Computed values

crystal & case & theory & remark & result \\
\hline
XeF$_{2}$ adsorbed on hydroxylated bixbyite In$_{2}$O$_{3}$(111) with 3.4 × 10¹⁴ bridging OH per cm² & adsorbed without dissociation, 0.56/nm² & ωB97M-V//r2SCAN+rVV10 & not checked against measurements; at best metastable, as a reacted form is lower in r2SCAN+rVV10 & adsorption energy (negative if bound) -0.73 eV \\
Al/Ru-terminated RuAl(110) with adsorbed CH$_{3}$NH$_{2}$ & - & RPBE//rev-vdW-DF2 & the same calculation in rev-vdW-DF2 missed its lab check & adsorption energy (negative if bound) -0.63 eV; formation energy (against CH4(g), NH3(g) and H2(g)) 0.53 eV \\